LDA gives GaAl2B2N5 in Cm (+5.4% shear, axes [001] and [010]) a calculated minimum vertical band gap of 3.001 eV.